Simulation summary

hexagonal Ni5Si3 (space group No. 193) was studied in r2SCAN, where its formation energy from the elements equals -0.48 eV atom⁻¹.

Within r2SCAN+rVV10, TiCoBi (space group F-43m) is found to have a density of 9.87 g/cc, a decomposition energy ΔE_d (compound minus competing phases) of -6 meV per atom and an atomization energy per atom of 4.41 eV atom⁻¹.

monoclinic FNaO4PY (space group No. 12) was studied in r2SCAN+U ΔSCF, scaled to measurement, where its estimated lowest 4f→5d absorption energy of Ce³⁺ equals 4.00 eV.

monoclinic Bi3O6Sc (space group No. 9) (no spin) was studied in r2SCAN, where its calculated minimum direct energy gap equals 2.84 eV.